{"compound": "(CH₃)₂NNH₂ adsorbed on the (111) surface of iridium precovered with 1.9 hfac per nm²", "system": "1.61 nm² cell, hfac: hexafluoroacetylacetonate", "method": "rev-vdW-DF2", "nearest-neighbour N_ads–Ir_surf distance [angstrom]": 2.13, "d(C–N) in the adsorbate [angstrom]": 1.49, "N–N bond length in the adsorbate [angstrom]": 1.50}